First-principles data

[r2SCAN + Landauer transport] Σ = 5 (210)/[001] symmetric tilt grain boundary of FCC Rh (remark: this method missed its lab check; may not be converged): specific resistance = 0.309 fΩ m², mean electron reflection probability = 42.2 %, Landauer conductance per area = 1.362 ×10¹⁵ S/m²
[r2SCAN + Landauer transport] Σ85 (13 1 0)[001] symmetric tilt grain boundary in bcc W (remark: this method missed its lab check; may not be converged): specific resistance = 0.399 fΩ m², mean electron reflection probability = 26.0 %, Landauer conductance per area = 0.6529 ×10¹⁵ S/m²
[r2SCAN + Landauer transport] the Σ5 (670)/(9-20)[001] asymmetric tilt grain boundary in fcc Ir (remark: this method missed its lab check; may not be converged): specific resistance = 0.642 fΩ m², mean electron reflection probability (incident from the (670) grain) = 56.4 %, mean electron reflection probability (incident from the (9-20) grain) = 56.7 %, Landauer conductance per area = 0.8807 ×10¹⁵ S/m²
[LAK + Landauer transport] junction of two fcc Cu(111) electrodes with 7.5 H atoms per nm² between them, aligned leads with parallel close-packed rows, layers given bottom to top (remark: the same calculation in r2SCAN missed its lab check on sharp joins of pure metals; an idealized interface): specific resistance = 0.157 fΩ m², mean electron reflection probability = 14.9 %, Landauer conductance per area = 0.9510 ×10¹⁵ S/m²
[PBEsol + Landauer transport] Σ11 (7 7 10)/(1 1 14)[1-10] asymmetric tilt grain boundary in bcc Ta (remark: the same calculation in r2SCAN missed its lab check; a lower structure may exist; may depend on the cell's size): specific resistance = 0.769 fΩ m², mean electron reflection probability (incident from the (7 7 10) grain) = 57.4 %, mean electron reflection probability (incident from the (1 1 14) grain) = 58.4 %, Landauer conductance per area = 0.7532 ×10¹⁵ S/m²
[LAK + Landauer transport] asymmetric 33.6° grain boundary (-2 -13 5)/(-3 -3 2) (Σ33) in bcc Mo (remark: the same calculation in r2SCAN missed its lab check): specific resistance = 0.886 fΩ m², mean electron reflection probability (incident from the (-2 -13 5) grain) = 51.2 %, mean electron reflection probability (incident from the (-3 -3 2) grain) = 50.7 %, Landauer conductance per area = 0.5750 ×10¹⁵ S/m²